Computed values

PBE gives O₄SnZr (space group Cmmm) a lowest zone-center optical phonon frequency (negative if imaginary) of 128.5 1/cm and an ε∞ (isotropic average) of 4.738.

r2SCAN predicts that Ge2SiC (space group Cm) has a V/N of 16.2 Å³ per atom.

PBEsol gives HfO₆SnSr₂ (space group P4/mmm) a density of 6.950 g/cm3, a mean NN distance of 2.202 Å, a cell parameter a of 4.090 Å, a unit cell dimension c of 8.121 Å and an average of the 6 shortest interatomic distances from the Hf site of 2.043 Å.

PET-OMat-S (machine-learned potential) gives AlAsBN (space group P3m1) (remark: doubtful: it includes the strain energy of another functional's geometry) a ΔEf of 0.06 eV atom⁻¹.